Ti3AuH3 (Pm-3n, No. 223) by r²SCAN => cell length a 5.269 Å
Cs4Au2AsBi (Amm2, No. 38) by HSE => cell length a 7.201 Å, b lattice parameter 11.56 Å, unit cell dimension c 7.982 Å
InAl2BP4 (Amm2) by HSE => cell length a 3.767 Å, b lattice parameter 7.637 Å, unit cell dimension c 10.73 Å, crystal density 3.265 g/cm3, average nearest-neighbor distance 2.198 Å, average distance from Al to its 4 nearest neighbors 2.365 Å
WMoCr, (100) film, about 9 Å thick (on the ordered crystal's own axes) by GGA-PBEsol => cell length a 3.049 Å, b lattice parameter 9.132 Å, average nearest-neighbor distance 2.516 Å, thickness excluding van der Waals radii 7.497 Å
ordered Ga0.75Al0.25As (R3m, No. 160) by r²SCAN => cell length a 4.009 Å, unit cell dimension c 78.55 Å
Ta2WAl (P4/mmm, No. 123) by r²SCAN => cell length a 3.334 Å, unit cell dimension c 6.037 Å
Ni3ZnO7 (R-3, No. 148) by HSE => cell length a 7.345 Å, unit cell dimension c 14.31 Å, crystal density 5.266 g/cm3, average nearest-neighbor distance 1.841 Å, average distance from Zn to its 4 nearest neighbors 1.960 Å
Sr3Al11 (Immm, No. 71) by r²SCAN => cell length a 4.485 Å, b lattice parameter 10.28 Å, unit cell dimension c 13.22 Å
In6Ga2Bi (C2/m, No. 12) by GGA-PBEsol => cell length a 10.70 Å, b lattice parameter 4.695 Å, unit cell dimension c 9.765 Å, crystal density 7.750 g/cm3, average nearest-neighbor distance 3.109 Å, interaxial angle β in the conventional cell 115.0 degrees
perovskite LaNiO3 (R-3c, No. 167), point defect Sc_Ni, 1 out of 8 by r²SCAN => cell length a 5.496 Å, unit cell dimension c 13.17 Å, average distance from the dopant site to its 6 nearest neighbors 2.041 Å, lattice volume change on a per-atom basis 1.978 %
Ba2SnTe3 (P-1, No. 2), point defect P_Te (5-fold site), 1 out of 18 by r²SCAN (remark: doubtful: the cells may differ in a second way, such as a distortion that only some of them made, so their differences needn't come from the stated change) => cell length a 6.987 Å, b lattice parameter 8.536 Å, unit cell dimension c 9.732 Å, lattice volume change on a per-atom basis 0.801 %
karrooite (MgTi2O5) (Cmcm), Ag substituting for Mg, 1 in 6 by r²SCAN => cell length a 3.731 Å, b lattice parameter 9.798 Å, unit cell dimension c 10.09 Å, average distance from the dopant site to its 6 nearest neighbors 2.234 Å, lattice volume change on a per-atom basis 1.598 %
rock-salt magnesium selenide, point defect Co_Mg, 1 out of 27 by r²SCAN => cell length a 5.463 Å, average distance from the dopant site to its 6 nearest neighbors 2.668 Å, lattice volume change on a per-atom basis -0.566 %
BeZnTe2 (Cm) by GGA-PBEsol => cell length a 7.152 Å, b lattice parameter 4.134 Å, unit cell dimension c 7.172 Å, crystal density 5.472 g/cm3, average nearest-neighbor distance 2.482 Å, average distance from Te to its 4 nearest neighbors 2.534 Å
D022 tantalum trialuminide (I4/mmm, No. 139), point defect Na_Ta, 1 out of 9 by r²SCAN => cell length a 3.855 Å, unit cell dimension c 8.542 Å, average distance from the dopant site to its 12 nearest neighbors 2.868 Å, lattice volume change on a per-atom basis 1.448 %
CuCd2GaS4 (Cm, No. 8), point defect Ge_Ga, 1 out of 4 by r²SCAN => cell length a 14.59 Å, b lattice parameter 3.991 Å, unit cell dimension c 6.791 Å, average distance from the dopant site to its 4 nearest neighbors 2.452 Å, lattice volume change on a per-atom basis 1.004 %
MgSnSi2O6, sheet by r²SCAN => cell length a 4.760 Å, thickness excluding van der Waals radii 3.591 Å
La2VPt3Si4 (P-4m2, No. 115) by r²SCAN => cell length a 4.263 Å, unit cell dimension c 10.14 Å
ordered ZnSe0.75Te0.25 (Pmm2, No. 25), point defect S_Te, 1 out of 4 by r2SCAN+D3(BJ) => cell length a 4.088 Å, b lattice parameter 8.174 Å, unit cell dimension c 5.555 Å, average distance from the dopant site to its 4 nearest neighbors 2.384 Å, lattice volume change on a per-atom basis -1.669 %
Ta3Si2 (P4/mbm, No. 127), point defect Ni_Si, 1 out of 12 by r²SCAN => cell length a 6.679 Å, unit cell dimension c 3.484 Å, average distance from the dopant site to its 9 nearest neighbors 2.599 Å, lattice volume change on a per-atom basis -0.490 %
HfTi4Al2C3 (R3m, No. 160), point defect Zr_Hf, 1 out of 4 by r²SCAN => cell length a 3.111 Å, unit cell dimension c 49.07 Å, average distance from the dopant site to its 3 nearest neighbors 2.261 Å, lattice volume change on a per-atom basis 0.280 %
InAlAsSb (R3m, No. 160) by r²SCAN => cell length a 4.347 Å, unit cell dimension c 21.19 Å
Li2TeI6, two-dimensional structure by GGA-PBEsol => cell length a 7.205 Å, thickness excluding van der Waals radii 3.385 Å
Ca2PbSnO6 (P21/c) by HSE => cell length a 5.579 Å, b lattice parameter 5.779 Å, unit cell dimension c 9.768 Å, crystal density 6.450 g/cm3, average nearest-neighbor distance 2.125 Å, interaxial angle β in the conventional cell 124.8 degrees